{"compound": "GaN", "system": "manganese–indium defect pair (MnGa–InGa), charge -1, spin 5/2, about Cs symmetry, nucleus: Ga with 4 N at 1.91 to 1.96 Å, 3.23 Å from the atom with the most spin, mean of 2 alike", "method": "DD-PBE0 on HSE06 geometries", "⁶⁹Ga quadrupole coupling constant [MHz]": -11.7, "integrated spin magnetization in the atom's Voronoi volume [electrons]": 0.008}
{"compound": "monoclinic Ga2O3", "system": "titanium–germanium defect pair (TiGa–GeGa), charge +1, spin 1/2, on the Ga site with 4 O at a mean 1.84 Å and the Ga site with 6 O at a mean 2.00 Å, about C1 symmetry, nucleus: Ga with 6 O at 1.93 to 2.04 Å, 3.11 Å from the atom with the most spin", "method": "r2SCAN on HSE06 geometries", "⁶⁹Ga quadrupole coupling constant [MHz]": 14.2, "integrated spin magnetization in the atom's Voronoi volume [electrons]": 0.006}